Calculated properties

[DFT-PBE] rock-salt TiN (Fm3̄m), (110) face, film thickness 4.5 Å: specific surface energy = 2.8 J m-2
[DFT-PBEsol] FeNiB, (010) thin film, ~8 Å slab cut parallel to the {100} planes of the tetragonal parent structure: E_vac − E_F = 4.1 eV
[DFT-PBEsol] IrGe, (001) thin film, roughly 9 angstroms thick: E_vac − E_F = 4.6 eV
[DFT-HSE06] HPbOBr (Pnma), (100) face, film thickness 7.3 Å: VBM depth below vacuum = 7.2 eV
[DFT-PBE] ScGaN₂ (Pmmn), V(Ga)× center, simulation box of 32 atoms: computed largest gap near E_F = 1.573 eV, computed gap between the highest occupied and lowest unoccupied levels = 0.000 eV
[DFT-r2SCAN] Sr₃P₄ (Fdd2), (010) face, film thickness 12.9 Å: computed bandgap energy = 1.1 eV
[DFT-PBEsol] AuCuSn₂ (P3̄m1), (101̄0) face, film thickness 14.7 Å: E_vac − E_F = 4.3 eV
[r2SCAN+D3(BJ)] CuPt-ordered InGaP2 (R3m), Zn substituting for In, 1 in 7: computed largest gap near E_F = 1.259 eV, computed gap between the highest occupied and lowest unoccupied levels = 0.000 eV [experiment: undoped Ga0.5In0.5P (CuPt-ordered, R3m): band gap = 1.85 eV (298 K, ordered alloy, smallest gap observed)]
[HSEsol] InS (P6̄m2), two-dimensional structure, 1 ML: VBM depth below vacuum = 7.0 eV
[DFT (LDA)] GeBi₂Te₄ (R3̄m), two-dimensional structure, 1 ML: cleavage energy E_cl = 0.4 J m-2
[vdW-DF-C09] Ta₂VC₃ (P3̄m1), (101̄0) face, film thickness 10.8 Å: computed bandgap energy = 0.0 eV
[DFT-PBEsol] ZrGeSi (C2/c), (001) surface, 6.8 Å film: density of states within about 0.2 eV of the Fermi energy = 0.724 states/eV per atom
[DFT-PBE] In4AlP2As3 (R3m), Cd substituting for In (site 2 of 4), 25% Cd: unit cell dimension a = 4.192 Å, unit cell dimension c = 53.00 Å, average of the 4 shortest interatomic distances from the doping site = 2.603 Å, ΔV/V (per-atom volumes) = -0.626 %
[DFT-r2SCAN] In₂GaAlSb₄ (Cm), (010) face, film thickness 4.5 Å: EA = 3.7 eV
[PBE+rVV10L] GeHfSiO₆ (P2) (remark: doubtful: it includes the strain energy of another functional's geometry): GeSi₂O₆–GeHf₂O₆ mixing energy (C222 endmembers as reference) = -2.962 meV/atom
[EAM (force field)] NiAl₃ (R3̄m), (112̄0) face, film thickness 5.6 Å: specific surface energy = 1.3 J m-2
[DFT-HSE06] In₂PAs (P4̄m2): computed largest gap near E_F = 1.031 eV, computed gap between the highest occupied and lowest unoccupied levels = 1.031 eV
[rev-vdW-DF2] rhombohedral GeSe, two-dimensional structure, layer count 5: mean nearest-neighbor separation = 2.597 Å, distance between the outermost atomic planes = 16.25 Å, average interlayer spacing = 3.721 Å
[DFT-PBEsol] Ga₅As₄Sb (Cm), V(Ga)× center (site 3 of 5), 30-atom supercell, elemental reference states: defect formation energy = 1.4 eV
[MACE-MPA-0+D3(BJ) (machine-learned potential)] Mo2S3Se (C2/m), sheet, 1 layer: cleavage energy E_cl = 0.5 J m-2
[DFT-HSE06] YScN₂ (P4/mmm), (110) face, film thickness 9.5 Å: EA = 2.6 eV
[PET-MAD-S 1.6 (machine-learned potential)] rutile (TiO₂), (101) face, film thickness 10.0 Å: specific surface energy = 1.2 J m-2 [experiment: TiO2 (rutile, P42/mnm): mean surface energy = 2.2 J/m² (anhydrous surface)]
[DFT-PBEsol] MgZnSiO4 (Imma): computed largest gap near E_F = 3.087 eV, computed gap between the highest occupied and lowest unoccupied levels = 3.087 eV
[PW91] B₂NP (R3m), (112̄0) face, film thickness 7.2 Å: computed bandgap energy = 0.3 eV